Computed values

crystal & space group & method & remark & energy of mixing ΔE$_{mix}$ (reference states: Hf$_{2}$SnSiO$_{8}$ and Hf$_{2}$TiSiO$_{8}$, both in space group I-4m2) [meV per atom] \\
\hline
Hf$_{4}$TiSnSi$_{2}$O$_{16}$ & No. 115 & PBEsol+U & doubtful: it includes the strain energy of another functional's geometry & 2.414 \\